Calculated properties

With DFT-LDA, we obtain for an Al_i^{0} center in AlPtSc (Pnma) (24-atom cell, from the pure elements) (remark: doubtful: it includes the strain energy of another functional's geometry) a formation enthalpy of 1.35 eV.
With PBEsol+D3, we obtain for a V_Al^{0} center in zincblende aluminium arsenide (54-atom cell, As-rich) (remark: doubtful: it includes the strain energy of another functional's geometry) a formation enthalpy of 3.15 eV.
With DFT (PBEsol), we obtain for a neutral Ni vacancy in Nb3Ni (Pm-3n) (32-atom cell, Ni-rich) a formation enthalpy of 3.38 eV.
Calculations on a Cr_Nb^{0} center in Cr3Nb2Si (P6_3/mmc) (36-atom cell, from the pure elements) with HSE06 hybrid DFT (remark: doubtful: it includes the strain energy of another functional's geometry) yield a formation enthalpy of 2.82 eV.